Ti2CN (R-3m)
functional: DFT (r2SCAN)
K0: 281 GPa

AuIrSe4 (P2/m)
functional: DFT (r2SCAN)
K0: 54 GPa

MnBPO4(OH)2 (P3121)
functional: r²SCAN+U
K0: 89 GPa

La2PtZn3 (Pmm2)
functional: DFT (r2SCAN)
K0: 70 GPa

potassium lutetium sulfide (KLuS2) (R-3m)
functional: DFT (r2SCAN)
K0: 50 GPa

ZrTaC2 (R-3m)
functional: DFT (r2SCAN)
K0: 284 GPa

Nb2V5Mo5 (C2/m)
functional: DFT (r2SCAN)
K0: 212 GPa

Ba2MoF7 (P1)
functional: r²SCAN+U
K0: 56 GPa

Zr3NiPt2Zn3 (P-62m)
functional: DFT (r2SCAN)
K0: 154 GPa

Ca4CuAl3 (Pmm2)
functional: DFT (r2SCAN)
K0: 34 GPa

Y2Ag2Zn (P4/mbm)
functional: DFT (r2SCAN)
K0: 70 GPa

stannite Cu2HgGeS4
functional: DFT (r2SCAN)
K0: 77 GPa

Mg8Pd2In (C2/m)
functional: DFT (r2SCAN)
K0: 53 GPa

MnRu2Ir5 (I4/mmm)
functional: DFT (r2SCAN)
K0: 318 GPa

La2CoInBi (P4/mmm)
functional: r²SCAN+rVV10
K0: 64 GPa

UV2O6 (P-31m)
functional: r²SCAN+U
K0: 213 GPa

BaSr3S4 (Cmmm)
functional: r²SCAN+rVV10
K0: 52 GPa

YSi3N5 (P212121)
functional: DFT (r2SCAN)
K0: 170 GPa

C24H16Cu4N30 (P-1)
functional: r²SCAN+rVV10
K0: 15 GPa

Ca3Mn2O7 (I4/mmm)
functional: r²SCAN+U
K0: 171 GPa

BaPt(AsO4)2 (C2/m)
functional: DFT (r2SCAN)
K0: 65 GPa

BaCu2Ga2Al (Cmcm)
functional: DFT (r2SCAN)
K0: 77 GPa

TiPt6Al (P4/mmm)
functional: DFT (r2SCAN)
K0: 252 GPa

Ba4ZrO6 (R-3c)
functional: DFT (r2SCAN)
K0: 83 GPa